r2SCAN+U run on MgMoO₄ (I4₁32) finished: mass per unit volume = 3.60 g/cm3
r2SCAN+rVV10 run on H₂Xe (I4/mmm) finished: mass per unit volume = 2.39 g/cm3, decomposition energy (negative if stable) = 23 meV per atom, atomisation energy per atom = 1.59 eV/atom
r²SCAN run on AgInMg₂ (P4/mmm) finished: mass per unit volume = 5.51 g/cm3, decomposition energy (negative if stable) = 10 meV per atom, atomisation energy per atom = 2.34 eV/atom, DOS at the Fermi level = 0.34 per eV per atom
r²SCAN run on Lu₃Se₂Si (Immm) finished: mass per unit volume = 8.62 g/cm3, atomisation energy per atom = 5.37 eV/atom, DOS at the Fermi level = 0.257 per eV per atom